{"compound": "Mg3VO4", "space_group": "R-3m", "method": "r2SCAN+U", "modulus of elasticity in shear [GPa]": 128, "Young's modulus [GPa]": 307}
{"compound": "In2Sn2S5", "space_group": "Pmmn", "method": "r2SCAN+rVV10", "net magnetic moment μ [μB per atom]": 0.00}
{"compound": "AuSn5Ge", "space_group": "P63/mmc", "method": "r²SCAN", "net magnetic moment μ [μB per atom]": 0.00}
{"compound": "Zr2TaBC2", "space_group": "C2/m", "method": "r²SCAN", "atomic volume [A^3/atom]": 12.6}
{"compound": "Ta2RuAu", "space_group": "P4/nmm", "method": "PET-MAD, harmonic, on a structure that the potential relaxed and DFT didn't", "lowest Γ-point optical phonon frequency from a machine-learned potential (negative if imaginary) [cm^-1]": 42, "MLIP highest zone-center phonon frequency without the non-analytical correction [cm^-1]": 200, "lowest cell-doubling zone-boundary phonon frequency (MLIP, imaginary modes shown as negative) [cm^-1]": 22, "largest imaginary phonon frequency from a machine-learning potential (given as negative, 0 if none) [cm^-1]": 0, "highest phonon wavenumber calculated with a machine-learning force field [cm^-1]": 228, "average vibrational frequency calculated with a machine-learned force field [cm^-1]": 123}
{"compound": "Hg2OS", "space_group": "P-1", "method": "r2SCAN+rVV10", "volumetric mass density [g/cm³]": 8.32, "decomposition energy (negative if stable) [meV per atom]": 38, "cohesive energy [eV atom⁻¹]": 2.38}
{"compound": "Mn2Sc2SiF6", "space_group": "Fd-3m", "method": "r2SCAN+U", "atomic volume [A^3/atom]": 16.1}
{"compound": "Sc2Au3P4", "space_group": "P-1", "method": "r2SCAN+rVV10", "atomic volume [A^3/atom]": 20.9}
{"compound": "MgGa2TiO6", "space_group": "R3", "method": "r²SCAN", "volumetric mass density [g/cm³]": 5.16, "decomposition energy (negative if stable) [meV per atom]": 44, "cohesive energy [eV atom⁻¹]": 5.54}
{"compound": "V(AsO4)F", "space_group": "Cm", "method": "r2SCAN+U+rVV10", "ΔEf [eV atom⁻¹]": -1.85}
{"compound": "CsCuTe3", "space_group": "C2/c", "method": "r2SCAN+rVV10", "ΔEf [eV atom⁻¹]": -0.45}
{"compound": "Ga2RuO6", "space_group": "P-31m", "method": "r²SCAN", "ΔEf [eV atom⁻¹]": -1.45}
{"compound": "BaB3C2N", "space_group": "C2", "method": "SCAN", "ΔEf [eV atom⁻¹]": -0.67}
{"compound": "ScGeBO5", "space_group": "P31", "method": "r²SCAN", "ΔEf [eV atom⁻¹]": -2.60}
{"compound": "Nowotny–Juza lithium zinc phosphide", "method": "r²SCAN", "modulus of elasticity in shear [GPa]": 57, "Young's modulus [GPa]": 135}
{"compound": "MnFeZr2O5N", "space_group": "P31m", "method": "r2SCAN+U", "bulk modulus K [GPa]": 184}